First-principles data

We ran TASK on r2SCAN geometries on cerium-doped In2O3 (Ia-3) with [Ce_In] = 1.9×10²¹ cm⁻³ (6.25% of that sublattice) (ordered array of neutral impurities, 6 nearest-neighbor O, pure host's r2SCAN lattice, local symmetry 2, spin-orbit coupling neglected) (remark: not checked against measurements; another form is close in energy, and other methods may prefer it; dopant states pin the Fermi level, so the carrier count is an estimate) and found that its mean energy of the third-lowest majority-spin Ce f level in the conduction band (above the valence band edge) is 4.79 eV, its bottom of the third-lowest majority-spin Ce f level in the conduction band (above the valence band edge) is 4.62 eV, its top of the third-lowest majority-spin Ce f level in the conduction band (above the valence band edge) is 5.11 eV, its filling of the third-lowest majority-spin Ce f level in the conduction band is 0.0 % and its share on Ce of the third-lowest majority-spin Ce f level in the conduction band is 93 %.

We ran HSE on Hf on Ga's site next to a vacancy of Ga in beta-Ga2O3 (C2/m) (charge 0, spin 1, on the Ga site with 4 O at a mean 1.84 Å and the Ga site with 4 O at a mean 1.84 Å, about C2h symmetry, nucleus: Ga with 4 O at 1.83 to 1.88 Å, 3.28 Å from the atom with the most spin, mean of 4 alike) (remark: the isotropic part lacks core polarization) and found that its smallest-magnitude principal value of the ⁶⁹Ga hyperfine tensor is -1.03 MHz, its intermediate-magnitude principal value of the ⁶⁹Ga hyperfine tensor is -1.58 MHz and its ⁶⁹Ga principal hyperfine coupling constant (largest in magnitude) is -1.66 MHz.

When F diffusion along the coincidence interface of Rh(111) with bcc Ta(110) (coincidence lattice with 6:5 surface cells, θ = 19.5°, ε(Ta) = -0.4%, -2.4%) is calculated with GGA-PBEsol (remark: the same calculation in r2SCAN missed its lab check; an idealized interface), the relative energy of substitutional F, referenced to the most stable F state there is 0.00 eV.

When the aqueous half-reaction [VOF(H2O)4]⁺ + e⁻ ⇌ [VF(OH)2(H2O)3] is calculated with ωB97M-V/SMD//B3LYP-D4 with no outer waters and a literature proton hydration energy (remark: this method missed its lab check; the method's mean absolute error on like measurements is 0.49 V), the E°_red (vs. SHE) is 0.36 V.

When (0001)-oriented wurtzite Al0.67Sc0.33N between shorted (110)-oriented molybdenum electrodes (8 cation planes thick, ordered alloy with zigzag chains of the rarer cation, bcc Mo strained to fit the film, single domain, with Ti in place of the metal of the electrode's first plane at its top interface, polarized toward the top interface) is calculated with LDA on r2SCAN+rVV10 geometries (remark: the same calculation in HSE06 missed its lab check; an interface reacted), the electron barrier height for polarization directed away from the interface is 0.79 eV, the electron SBH at the interface on the head side of the polarization vector is 0.60 eV, the hole injection barrier at the electrode from which the polarization points away is 1.97 eV and the hole SBH at the interface on the head side of the polarization vector is 2.16 eV.

When an O vacancy near the interface between amorphous Al2O3 and monolayer WSe2, Al2O3 on top (a-Al2O3 side, 1.7 Å from interface 1, site with 3 Al nearest neighbors) is calculated with HSE06+D3(BJ) (remark: one site in one model; not converged with the cell's size; a lower structure may be missing; this method missed its lab check), the E_t − E_V (+2/0, ML WSe2) is 0.14 eV, the (+2/0) CTL below the CBM of monolayer WSe2 is 1.61 eV, the (+2/0) charge transition level above the VBM of amorphous Al2O3 is 2.53 eV and the thermodynamic transition level (+2/0), energy below the conduction band minimum of amorphous Al2O3 is 2.91 eV.

We ran DD-r2SCAN on the complex formed by C on the N site and Al on the Si site in beta-trisilicon tetranitride (global-minimum configuration found for each charge state) (remark: the pair may not be bound; its two charges lie on unlike sites or axes; not checked against measurements) and found that its E(0/-) - E_VBM is 2.27 eV, its pressure coefficient of the (0/-1) transition level relative to the valence band maximum is 19 meV/GPa and its pressure coefficient of the energy separation from the (0/-1) level up to the CBM is -5 meV/GPa.

We ran r2SCAN-D4//ωB97X-D3(BJ) on the gas-phase dissociative electron attachment e⁻ + NbF5(PMe3) → NbF4(PMe3) + F⁻ (remark: not checked against measurements) and found that its E_th (thermochemical, 0 K) is 2.33 eV.

We ran r²SCAN on a Ga atom (neighbours O at 1.80, 1.81, 1.86 and 1.89 Å; nearest metal Ga at 2.96 Å) in amorphous Ga-Zn-O with Ga:Zn = 2:1 (quenched sample no. 4, free of defects) (remark: not checked against measurements; a learned potential made the glass) and found that its Ga 1s XPS binding energy shift (initial-state approximation) referenced to the mean of all Ga sites in the defect-free film is -0.06 eV.

We ran r²SCAN on interstitial O near the interface of Al2O3 on Ge(001) (0.6 Å into the Ge from interface 2, the lower (001) face of Ge against Al2O3, bonded to 2 Ge at charge 0, bonded to 1 Al + 2 Ge at charge -2) (remark: one site in one model; shallow levels aren't counted) and found that its most stable charge state over the full Ge bandgap is 0.00 e.

We ran PBEsol + non-self-consistent spin-orbit coupling on rescaled r2SCAN geometries on a free-standing 0.66 nm thick (112) film of NbP (I41md) (6 atomic layers, unlike faces with the top one Nb-terminated, with 3.4 O atoms/nm² adsorbed in an ordered layer on the top face, 300 K, current along [11-1]) (remark: not checked against measurements) and found that its ballistic conductance per unit width is 2.13 G₀/nm, its G_ballistic/A is 0.253 ×10¹⁵ S/m², its (G_bal/A)/(G_bal/A)_bulk is 7.17 and its electrical conductivity normalized to the bulk value for the same constant relaxation time is 4.42.

When Rh on the Hf site in monoclinic hafnium dioxide (charge +2, spin 3/2, about C1 symmetry, nucleus: Rh with 6 O at 1.85 to 2.13 Å, part of the defect and with the most spin) is calculated with r2SCAN on HSE06 geometries (remark: transition-metal guests' couplings missed their lab check; a lower, rearranged state exists; the orbital term is left out, and may be large), the ¹⁰³Rh isotropic hyperfine parameter a is 24.2 MHz and the anisotropic ¹⁰³Rh hyperfine constant b (A∥ = a + 2b) is -5.61 MHz.

We ran HSE06 (relaxed in HSE06) on amorphous indium gallium oxide (1:2 In:Ga) with one O replaced by Cl (E_F = E_C, with ½Cl2 and ½O2 as reference states) (remark: a learned potential made the glass; not checked against measurements) and found that its formation energy standard deviation among defect sites, charge +1 is 0.63 eV.

When a single Sn-for-Ti substitution 1.1 Å under the mixed Si–Ti termination of Ti5Si3(0001) is calculated with RPBE on rescaled rev-vdW-DF2 geometries (remark: the same calculation in rev-vdW-DF2 missed its lab check on pure metals; metastable, as a structure with a displaced host atom lies over 1 eV lower), the formation energy of substitutional Sn on the Ti site (relative to bulk solid α-Sn and Ti) is 2.23 eV and the E_seg (vs. equivalent site 3.8 Å deep, negative when this site is preferred) is -0.57 eV.

When interstitial S in Ni2Al3 (P-3m1) (most stable site, S takes a site of Ni and pushes that atom out, S next to 7 Al, host Ni displaced off the lattice sites, S taken from S2 gas) is calculated with r²SCAN (remark: not checked against measurements; the lowest interstitial has a host atom off its site, which may take a high barrier to reach; in the undisturbed crystal it would dissolve less, bind to vacancies more strongly and perhaps move faster), the heat of solution without zero-point correction is 0.74 eV and the ZPE-corrected solution energy is 0.76 eV.

We ran r2SCAN+rVV10 on SiH2Cl2 adsorbed on 4H-SiC(000-1) with monolayer H termination of the top C atoms (coverage 1.02 × 10¹⁴ cm⁻², molecular state) and found that its surface deformation energy is 0.00 eV, its adsorbate deformation energy is 0.00 eV, its interaction term of the adsorption energy, with adsorbate and surface in their deformed geometries is -0.29 eV, its nonlocal correlation contribution to the adsorption energy (dispersion) is -0.23 eV, its zero-point energy change upon adsorption (ΔZPE) is 0.01 eV and its maximum adsorbate vibrational wavenumber (harmonic approximation) is 2276 cm⁻¹.